Computed values

[r2SCAN + SOC] Cu2MgSiSe2S2 in Fmm2, electrons: Seebeck coefficient S at T = 900 K and doping concentration 1e+18 cm⁻³ = -485 uV/K, Seebeck coefficient S at T = 900 K and doping concentration 1e+19 cm⁻³ = -295 uV/K, Seebeck coefficient S at T = 900 K and doping concentration 1e+20 cm⁻³ = -160 uV/K, Seebeck coefficient S at T = 900 K and doping concentration 1e+21 cm⁻³ = -121 uV/K
[HSE06 + SOC] AuSbO3 in C2/m, holes: Seebeck coefficient S at T = 900 K and doping concentration 1e+18 cm⁻³ = -86 uV/K, Seebeck coefficient S at T = 900 K and doping concentration 1e+19 cm⁻³ = 214 uV/K, Seebeck coefficient S at T = 900 K and doping concentration 1e+20 cm⁻³ = 247 uV/K, Seebeck coefficient S at T = 900 K and doping concentration 1e+21 cm⁻³ = 94 uV/K
[HSE06 + SOC] lithium orthotitanate in Cmcm, n-type conduction (remark: The electrons are so heavy that they may hop rather than move in bands, which the calculation assumes): Seebeck coefficient S at T = 900 K and doping concentration 1e+18 cm⁻³ = -824 uV/K, Seebeck coefficient S at T = 900 K and doping concentration 1e+19 cm⁻³ = -626 uV/K, Seebeck coefficient S at T = 900 K and doping concentration 1e+20 cm⁻³ = -427 uV/K, Seebeck coefficient S at T = 900 K and doping concentration 1e+21 cm⁻³ = -228 uV/K
[r2SCAN + SOC] Al8SbAs7 in F-43m, electrons: Seebeck coefficient S at T = 900 K and doping concentration 1e+18 cm⁻³ = -508 uV/K, Seebeck coefficient S at T = 900 K and doping concentration 1e+19 cm⁻³ = -316 uV/K, Seebeck coefficient S at T = 900 K and doping concentration 1e+20 cm⁻³ = -168 uV/K
[HSE06] double perovskite Cs₂NaHoCl₆, valence-band holes: Seebeck coefficient S at T = 900 K and doping concentration 1e+18 cm⁻³ = 838 uV/K, Seebeck coefficient S at T = 900 K and doping concentration 1e+19 cm⁻³ = 640 uV/K, Seebeck coefficient S at T = 900 K and doping concentration 1e+20 cm⁻³ = 441 uV/K, Seebeck coefficient S at T = 900 K and doping concentration 1e+21 cm⁻³ = 244 uV/K
[r2SCAN + SOC] Cu₂SiSe₃ in Cc, valence-band holes (remark: The undoped crystal's own electrons and holes change the coefficient by 10 μV/K or more up to 10¹⁸ per cm³ at 600 K and up to 10¹⁹ at 900 K, and the second set's often at heavier doping and lower temperature too. Those values, of which some even have their sign reversed, hang on the gap, and on giving electrons and holes the same relaxation time. r2SCAN usually makes a gap too narrow. HSE06 gives these bands a gap of 1.37 eV): Seebeck coefficient S at T = 900 K and doping concentration 1e+18 cm⁻³ = -17 uV/K, Seebeck coefficient S at T = 900 K and doping concentration 1e+19 cm⁻³ = 492 uV/K, Seebeck coefficient S at T = 900 K and doping concentration 1e+20 cm⁻³ = 336 uV/K, Seebeck coefficient S at T = 900 K and doping concentration 1e+21 cm⁻³ = 157 uV/K
[r2SCAN + SOC] Cu₂SnSe₂S in Cmc2₁, n-type conduction (remark: The undoped crystal's own electrons and holes change the coefficient by 10 μV/K or more up to 10¹⁸ per cm³ at 300 K, up to 10¹⁹ at 600 K and up to 10²⁰ at 900 K, and the second set's often at heavier doping and lower temperature too. Those values hang on the gap, and on giving electrons and holes the same relaxation time. r2SCAN usually makes a gap too narrow. HSE06 gives these bands a gap of 0.43 eV): Seebeck coefficient S at T = 900 K and doping concentration 1e+18 cm⁻³ = -70 uV/K, Seebeck coefficient S at T = 900 K and doping concentration 1e+19 cm⁻³ = -82 uV/K, Seebeck coefficient S at T = 900 K and doping concentration 1e+20 cm⁻³ = -146 uV/K, Seebeck coefficient S at T = 900 K and doping concentration 1e+21 cm⁻³ = -100 uV/K
[HSE06 + SOC] LiCaGaN₂ in P2₁/c, valence-band holes: Seebeck coefficient S at T = 900 K and doping concentration 1e+18 cm⁻³ = 755 uV/K, Seebeck coefficient S at T = 900 K and doping concentration 1e+19 cm⁻³ = 557 uV/K, Seebeck coefficient S at T = 900 K and doping concentration 1e+20 cm⁻³ = 360 uV/K, Seebeck coefficient S at T = 900 K and doping concentration 1e+21 cm⁻³ = 172 uV/K
[r2SCAN + SOC] LaOS in Cmce, valence-band holes: Seebeck coefficient S at T = 900 K and doping concentration 1e+18 cm⁻³ = 656 uV/K, Seebeck coefficient S at T = 900 K and doping concentration 1e+19 cm⁻³ = 458 uV/K, Seebeck coefficient S at T = 900 K and doping concentration 1e+20 cm⁻³ = 260 uV/K, Seebeck coefficient S at T = 900 K and doping concentration 1e+21 cm⁻³ = 75 uV/K
[r2SCAN + SOC] strontium metatantalate in P3̄1m, valence-band holes: Seebeck coefficient S at T = 900 K and doping concentration 1e+18 cm⁻³ = 856 uV/K, Seebeck coefficient S at T = 900 K and doping concentration 1e+19 cm⁻³ = 658 uV/K, Seebeck coefficient S at T = 900 K and doping concentration 1e+20 cm⁻³ = 459 uV/K, Seebeck coefficient S at T = 900 K and doping concentration 1e+21 cm⁻³ = 262 uV/K
[r2SCAN + SOC] ScGa₃N₄ in Cm, valence-band holes: Seebeck coefficient S at T = 900 K and doping concentration 1e+18 cm⁻³ = 808 uV/K, Seebeck coefficient S at T = 900 K and doping concentration 1e+19 cm⁻³ = 609 uV/K, Seebeck coefficient S at T = 900 K and doping concentration 1e+20 cm⁻³ = 411 uV/K, Seebeck coefficient S at T = 900 K and doping concentration 1e+21 cm⁻³ = 218 uV/K
[r2SCAN + SOC] NaAuSe₂ in P2₁/c, n-type conduction (remark: The undoped crystal's own electrons and holes change the coefficient by 10 μV/K or more up to 10¹⁸ per cm³ at 900 K, and the second set's often at heavier doping and lower temperature too. Those values hang on the gap, and on giving electrons and holes the same relaxation time. r2SCAN usually makes a gap too narrow. HSE06 gives these bands a gap of 1.56 eV): Seebeck coefficient S at T = 900 K and doping concentration 1e+18 cm⁻³ = -548 uV/K, Seebeck coefficient S at T = 900 K and doping concentration 1e+19 cm⁻³ = -554 uV/K, Seebeck coefficient S at T = 900 K and doping concentration 1e+20 cm⁻³ = -361 uV/K, Seebeck coefficient S at T = 900 K and doping concentration 1e+21 cm⁻³ = -162 uV/K
[HSE06 + SOC] Tl₃NbS₄ in I4̄3m, n-type conduction: Seebeck coefficient S at T = 900 K and doping concentration 1e+18 cm⁻³ = -673 uV/K, Seebeck coefficient S at T = 900 K and doping concentration 1e+19 cm⁻³ = -475 uV/K, Seebeck coefficient S at T = 900 K and doping concentration 1e+20 cm⁻³ = -286 uV/K, Seebeck coefficient S at T = 900 K and doping concentration 1e+21 cm⁻³ = -143 uV/K
[r2SCAN + SOC] Sr₆Si₂NF in Fm3̄m, valence-band holes (remark: The undoped crystal's own electrons and holes change the coefficient by 10 μV/K or more up to 10¹⁹ per cm³ at 600 K and up to 10¹⁹ at 900 K, and the second set's often at heavier doping and lower temperature too. Those values hang on the gap, and on giving electrons and holes the same relaxation time. r2SCAN usually makes a gap too narrow. HSE06 gives these bands a gap of 0.38 eV): Seebeck coefficient S at T = 900 K and doping concentration 1e+18 cm⁻³ = 70 uV/K, Seebeck coefficient S at T = 900 K and doping concentration 1e+19 cm⁻³ = 158 uV/K, Seebeck coefficient S at T = 900 K and doping concentration 1e+20 cm⁻³ = 159 uV/K, Seebeck coefficient S at T = 900 K and doping concentration 1e+21 cm⁻³ = 62 uV/K
[r2SCAN + SOC] Rb₃ZnH₅ in I4/mcm, n-type conduction: Seebeck coefficient S at T = 900 K and doping concentration 1e+18 cm⁻³ = -704 uV/K, Seebeck coefficient S at T = 900 K and doping concentration 1e+19 cm⁻³ = -506 uV/K, Seebeck coefficient S at T = 900 K and doping concentration 1e+20 cm⁻³ = -309 uV/K, Seebeck coefficient S at T = 900 K and doping concentration 1e+21 cm⁻³ = -130 uV/K
[HSE06 + SOC] Rh2UO6 in P42/mnm, holes: Seebeck coefficient S at T = 900 K and doping concentration 1e+18 cm⁻³ = 811 uV/K, Seebeck coefficient S at T = 900 K and doping concentration 1e+19 cm⁻³ = 613 uV/K, Seebeck coefficient S at T = 900 K and doping concentration 1e+20 cm⁻³ = 414 uV/K, Seebeck coefficient S at T = 900 K and doping concentration 1e+21 cm⁻³ = 217 uV/K